Simulation summary

crystal & system & method & remark & result \\
\hline
freestanding (011)-oriented HfO2 thin film 6 cation layers thick, cut from the ferroelectric orthorhombic Pca2_1 phase & polar axis c, with 1 × (F⁻ added on the positive face and O replaced by F on the negative face) per 37 Å² cell & one-shot HSE06 on r2SCAN+rVV10 orbitals and geometries & not checked against measurements; the k-mesh can miss a band edge & χ (bulk CBM, P⁺ surface) 3.17 eV; bulk-based EA of the negatively polarized surface 1.21 eV \\
freestanding (110)-oriented ZrO2 thin film 8 cation layers thick, cut from the ferroelectric orthorhombic Pca2_1 phase & polar axis c, with 1 × (O replaced by NH) on each face per 37 Å² cell & HSE06 on r2SCAN+rVV10 geometries & not checked against measurements; sensitive to the arrangement of H; the k-mesh can miss a band edge & depth of the bulk conduction band minimum below the mean vacuum level of the two faces 1.19 eV \\
freestanding (100)-oriented Hf0.5Zr0.5O2 thin film 2 cation layers thick, cut from the ferroelectric orthorhombic Pca2_1 phase & polar axis c, Hf and Zr in alternate planes, with 2 H2O taken up on each face per 26 Å² cell & HSE06 on r2SCAN+rVV10 geometries & not checked against measurements; sensitive to the arrangement of H; the k-mesh can miss a band edge & χ (bulk CBM, P⁺ surface) 1.14 eV; bulk-based EA of the negatively polarized surface 1.30 eV \\